HSE12s run on BaSr4La4 (space group I4/mmm) finished: calculated band gap = 0.00 eV